Task: estimate the ωB97M-V/C-PCM//B3LYP-D4 result for the aqueous oxidation of the Ge-Ge bond of Ge(GeH3)2(OH)-GeH3 (a cluster model of germanium) by peracetic acid (3 further explicit waters, etchant at 1 mol/L, one-step oxidation) (remark: this method missed its lab check; probably too high, as this functional overestimates saddles with a long O-O bond).
Answer: Gibbs energy of the transition state relative to the separated reactants (3 Ge-O bonds form, Ge-Ge breaks and O-O breaks, 25 °C) 135.3 kJ/mol

Task: estimate the ωB97M-V/C-PCM//B3LYP-D4 result for the Si–Cl bond-breaking reaction of Si(SiH3)3–Cl, a cluster model for Si following halogen-based etching, with OH⁻(aq) (3 further explicit waters, etchant at 1 mol/L, direct path with no adduct) (remark: this method missed its lab check; in ωB97M-V/SMD it lies below a neighboring minimum, so is no barrier from that side).
Answer: G_rel of the TS (Si–O formation + Si–Cl scission + 2 H transfers, 25 °C, zero at isolated reactants) 34.3 kJ mol⁻¹

Task: estimate the ωB97M-V/SMD//B3LYP-D4 result for the Si–Br bond-breaking reaction of Si(SiH3)3–Br, a cluster model for Si following halogen-based etching, with OH⁻(aq) (3 further explicit waters, etchant at 1 mol/L, direct path with no adduct) (remark: this method missed its lab check; no saddle was found, so a constrained structure stands in for it; in ωB97M-V/SMD it lies below a neighboring minimum, so is no barrier from that side).
Answer: G(TS) − G(separated reactants) at 25 °C for forming Si-O, breaking Si-Br and transferring H 30.7 kJ mol⁻¹

Q: What does LC-ωPBE-D3(BJ)/SMD//B3LYP-D4 give for H3O⁺-assisted hydrolysis of MoO2(OH)–OMoO2OH (a cluster mimicking MoO3) at the Mo–O bond in water (3 further explicit waters, etchant at 1 mol/L, hydrolysis) (remark: this method missed its lab check; in ωB97M-V/SMD it lies below a neighboring minimum, so is no barrier from that side; probably too high, as the hydronium must stay beside the bond; includes the metal's uptake of water; the metal may hold too few waters; forms with a further bridge, which can be much lower, were left out)?
A: The Gibbs free energy of activation for Mo–O bond cleavage at 25 °C relative to the separated reactants is 55.8 kJ mol⁻¹.